DFT results

- Gd2Ag2In (P4/mbm): r2SCAN E_f -0.39 eV per atom
- W2Ta2C3 (C2/m): MACE-MPA-0 (machine-learned potential) (remark: without LO-TO splitting) highest phonon wavenumber at q = 0 (without LO–TO splitting) 627 cm^-1
- TiCoIrCu (P4222), on the lattice of TiCoIrAl: PBEsol electronic density of states near the Fermi level (within about 0.4 eV) 0.852 states/eV per atom, degree of spin polarisation around E_F -30.34 %, largest local magnetic moment (spin contribution) 0.698 Bohr magnetons
- Mo2ReS4Se2 (Cm), +0.75% biaxial strain parallel to (001): rev-vdW-DF2 calculated E_gap 0.00 eV
- LiSc2BiO6 (R3), 12% unlike-species pairs, R3 ordering: r²SCAN+D3(BJ) E_f -2.52 eV per atom
- Ti2CoNiGe2 (Pmc2_1), with the lattice vectors of Ti2CoIrGe2: PBEsol electronic density of states near the Fermi level (within about 0.4 eV) 0.800 states/eV per atom, G_VRH 73.96 GPa, polycrystalline Young's modulus (Hill) 188.0 GPa, ν_H 0.271, polycrystalline P-wave velocity 5.801 km s⁻¹, aggregate shear-wave velocity V_S 3.252 km s⁻¹
- Pb4SiC5 (R3m): rev-vdW-DF2 calculated E_gap 0.00 eV
- orthorhombic SrMoO3: PBEsol volume per atom 12.3 Å³ per atom
- ScCu4Cd (F-43m): LDA volume per atom 13.5 Å³ per atom
- ZnSiO3 (Amm2): WC calculated E_gap 2.88 eV
- CaB2S4 (I4/m): PBEsol (remark: without LO-TO splitting) highest phonon wavenumber at q = 0 (without LO–TO splitting) 787 cm^-1
- PtCuO4 (I4_1md): PBEsol+DMFT maximum PM-phase persistent d-shell moment 0.029 Bohr magnetons, max. instantaneous d moment 0.520 Bohr magnetons, quasiparticle mass renormalisation 1.006
- Mn2Al3Ga3 (C222), +2.4% biaxial strain parallel to (001): HSE06 (remark: doubtful) volume per atom 16.7 Å³ per atom
- BaSnCuSe3 (P2_1/m), +2% biaxial strain parallel to (010): HSE06 electronic density of states near the Fermi level (within about 0.4 eV) 0.387 states/eV per atom
- MgSb2O6 (P-421m): SevenNet-0 (machine-learned potential) bulk modulus B_0 147 GPa
- rock-salt TaC: SevenNet-l3i5 (machine-learned potential) (remark: without LO-TO splitting) highest phonon wavenumber at q = 0 (without LO–TO splitting) 495 cm^-1